Computed values

Compound & System & Functional & Remark & Result \\
\hline
V_O in amorphous In-Ga-Zn-O (In:Ga:Zn = 5:1:6 at. ratio) & E_F = E_CBM, μ = ½E(O2) & HISS & a learned potential made the glass; not checked against measurements & SD over samples of E_f,min + E_m,LR, q = +2 0.31 eV \\
H in an interstitial position in amorphous In-Ga-Sn-Zn oxide (In:Ga:Sn:Zn = 2:1:1:2) & E_F = E_CBM, μ = ½E(H2) & HISS & a learned potential made the glass; the activation energy is too high, to judge by measurements on In-Ga-Zn oxides & SD over samples of E_f,min + E_m,LR, q = +1 0.14 eV \\
H interstitial in amorphous In-Mg-O (In:Mg = 5:1) & E_F = E_CBM, μ = ½E(H2) & HISS & a learned potential made the glass; the activation energy is too high, to judge by measurements on In-Ga-Zn oxides & SD over samples of E_f,min + E_m,LR, q = +1 0.18 eV \\
interstitial H in amorphous Ga-Zn oxide (Ga:Zn = 1:2) & Fermi level at the conduction band minimum, against ½H2 & HSE06 (relaxed in HSE06) & a learned potential made the glass; the activation energy is too high, to judge by measurements & SD over samples of E_f,min + E_m,LR, q = +1 0.10 eV \\